Calculated properties

## Ba4MgIn (space group P4/mmm), (110) surface, 12.0 Å film
r2SCAN+SOC results
remark: doubtful: it includes the strain energy of another functional's geometry
specific surface energy: 0.40 J/m²